Computed values

compound	space group	functional	result
CaRh3B2	P6/mmm	r2SCAN	ΔEf -0.69 eV atom⁻¹
Ga4SnO8	C2/m, no. 12	HSE06	minimum vertical separation between the two lowest conduction bands near the CBM (HSE06, up to 5 eV) 2.95 eV
Sr7CoRh8Te8O48	P1	HSE06	ΔEf -1.42 eV atom⁻¹
La4Ir	I41/amd	r2SCAN	density ρ 7.04 g cm⁻³; energy above the convex hull of competing phases -11 meV atom⁻¹; cohesive energy Ec 5.01 eV atom⁻¹; electronic DOS g(EF) 0.94 per eV per atom